{"formula": "a free-standing (001) film of 6 cation layers cut from polar orthorhombic (Pca21) Hf0.5Zr0.5O2", "case": "polar axis c, Hf and Zr in alternate planes, with 1 × (O added as a peroxide) on each face per 26 Å² cell, faces named by its polarization as cut", "xc": "r2SCAN+rVV10", "remark": "not checked against measurements; the film left that phase as it relaxed, and what it became depends on the search", "mean bond length of peroxide O bound to 2 cations (at the polarization's positive face) [Å]": 2.20, "mean Bader charge of peroxide O bound to 2 cations (at the polarization's positive face) [e]": -0.69}
{"formula": "freestanding (100)-oriented ZrO2 thin film 6 cation layers thick, cut from the ferroelectric orthorhombic Pca2_1 phase", "case": "26 Å² surface cell with 2 O chemisorbed on each side in a peroxide configuration, polar along [001]", "xc": "r2SCAN+rVV10", "remark": "not checked against measurements", "mean bond length of peroxide O bound to 2 cations (at the surface) [Å]": 2.14, "mean Bader charge of peroxide O bound to 2 cations (at the surface) [e]": -0.69}